First-principles data

According to CCSD(T)//ωB97X-D3(BJ), the gas-phase dissociative ionization e⁻ + SiCl3(OMe) → SiCl3 + OCH3⁺ (rearranged) + 2 e⁻ (remark: not checked against measurements) has a thermochemical reaction threshold ΔE(0 K) of 12.27 eV.